Task: estimate the PBEsol result for transgranular (lattice) diffusion of Bi in fcc Rh (remark: the same calculation in r2SCAN missed its lab check).
Answer: Em of the Bi–vacancy complex on Rh sites 2.11 eV